Calculated properties

When tetragonal Au2AgZn(110) [P4/mmm, #123] (6.3 Å film) is calculated with r2SCAN+SOC, the specific surface energy is 1.01 J m⁻². We ran HSE06 hybrid DFT on the point defect Mn_{Fe} (site 1 of 4) in tetragonal Fe7PtNi6 [P4/mmm, #123] (14.3% Mn) (remark: doubtful: it relaxed to a cell whose proportions differ from the given one's by over 8%) and found that its near-Fermi-level density of states (DOS, window half-width ≈ 0.4 eV) is 0.318 states/eV per atom, its spin polarisation in the vicinity of the Fermi level is -28.46 %, its total spin moment per cell is 29.3 μ_B and its maximum local spin moment is 4.173 μ_B. When monoclinic CoCr2Se4(001) [C2/m, #12] (10.9 Å film) is calculated with DFT (PBEsol) (remark: doubtful: the cells may differ in a second way, such as a distortion that only some of them made, so their differences needn't come from the stated change), the specific surface energy is 1.15 J m⁻². When Pb substituting for Al (site 2 of 3) in La2PtCu3Al4 [C222] (1 in 12) is calculated with DFT (PBEsol), the substitution energy E_sub is 0.49 eV.